hydrogenated amorphous silicon, with 10% H (modelled as H12Si108), reaction Si-H + CH3OH → Si-OCH3 + H2 of one molecule with one Si-H bond, at one 1.5 Å bond picked for a low transition state, with the attacked Si bonded to H at 1.50, Si at 2.35, Si at 2.45 and Si at 2.49 Å, and the leaving H to 1 Si; PBE0-D3(BJ) on r²SCAN+rVV10 geometries (remark: barely checked against measurements; a learned potential made the glass; other bonds change too; probably about 0.2 eV too low, to judge by coupled cluster on molecules); activation energy relative to the molecule's lowest-energy state next to the bond 1.71 eV
otherwise clean InP(110) surface, reaction Ga(CH3)2* → GaCH3* + CH3* (decomposition of an adsorbed fragment; the group's CH3 moves to a surface In atom that is bonded to its site, and its Ga atom bonds to a surface P atom that is two bonds from its site) at two bonded surface atoms (In-CH3 and P-Ga(CH3)2), surface cell area 1.47 nm²; rev-vdW-DF2//r²SCAN+rVV10 (remark: r2SCAN+rVV10 missed its lab check on barriers); activation energy Ea 0.79 eV; activation energy of the reverse reaction 0.46 eV
Si(110) surface with all other surface sites capped by H, reaction Ga(CH3)3(g) → Ga(CH3)2* + CH3* (dissociative adsorption) at two top atoms that face each other across a trough (bare Si and bare Si), surface cell area 1.25 nm²; r²SCAN+rVV10 (remark: this method missed its lab check on barriers; no saddle was found; the barrier from the intact adsorbed state is unknown); activation energy from the start of the reaction path 0.00 eV
hydroxylated anatase TiO2(001) surface with a terminal OH density of 4.7 nm⁻², reaction O-H* + ZrCl4 → O-ZrCl3* + HCl (first ligand exchange), surface cell area 1.28 nm²; RPBE//r²SCAN+rVV10 (remark: r2SCAN+rVV10 missed its lab check on barriers); activation energy from the adsorbed state 0.44 eV; ETS relative to separated reactants 1.03 eV; ΔE‡_overall, largest rise from any state to a subsequent one, desorption step included 1.03 eV